Calculated properties

crystal, space group, system, functional, remark, A_iso(⁶⁹Ga) [MHz], Ga-69 dipolar hyperfine constant A_dip (A∥ = A_iso + 2A_dip) [MHz]
wurtzite GaN, "P6₃mc, no. 186", "cobalt replacing gallium (Co_{Ga}), charge +1, spin 5/2, about C3v symmetry, nucleus: Ga with 4 N at 1.94 to 1.99 Å, 3.2 Å from the atom with the most spin, mean of 3 alike", DD-PBE0 on HSE06 geometries, the isotropic part lacks core polarization, -1.29, 1.61
beta-Ga₂O₃, -, "vanadium replacing gallium, charge 0, spin 1, on the Ga site with 6 O at a mean 2.00 Å, about Cs symmetry, nucleus: Ga with 4 O at 1.83 to 1.86 Å, 3.43 Å from the atom with the most spin, mean of 2 alike", HSE06, the isotropic part lacks core polarization, 6.14, 0.61